Computed values

According to HSE06 on r2SCAN geometries, an O atom (bonded to 1 Ga and 2 Zn; to 1 In, 1 Ga and 2 Zn without the defect; 3.43 Å from the defect) at an O vacancy (charge +2; the missing O was bonded to 1 In, 1 Ga and 1 Zn; nearest metals Zn at 2.3 Å, Zn at 2.8 Å, Ga at 3.0 Å, Ga at 3.0 Å and In at 3.2 Å) in a-InGaZnO4 (cooling rate 3 K/ps) (remark: such values missed their lab check; a learned potential made the glass) has a ¹⁷O C_Q of 4.93 MHz.